Simulation summary

SnCd3Se4 (No. 139), in the SnGe3Se4 lattice by r2SCAN => average DOS within approximately ±0.2 eV of the Fermi level 0.134 states/eV per atom
FeCo5Al4 (No. 123), 5 GPa by PBEsol => cell volume per atom 11 Å³ per atom
PbMg4S3Se2 (No. 107) by PBEsol => calculated bandgap energy 1.0 eV
CaLaAuGa (No. 215) by SCAN+rVV10 (remark: doubtful: it includes the strain energy of another functional's geometry) => configurational energy (F-43m ordering taken as zero) 32.70 meV atom⁻¹
Cs2BaClI3 (No. 71) by HSE06 => calculated min. direct gap 4.665 eV
IrMn7 (Fm-3m) by PBEsol => cell volume per atom 11 Å³ per atom
MgHg2ZnTe4 (P-4m2) by DD-RSH-CAM => calculated bandgap energy 1.3 eV
C14H4S12 (No. 4), [100] axis strained uniaxially by -1.6% by PBEsol+D3(BJ) => calculated bandgap energy 1.1 eV